Simulation summary

We ran DFT (r2SCAN) on the (10-14) UZrC2 surface [R-3m, No. 166] and found that its vacuum work function is 2.54 eV.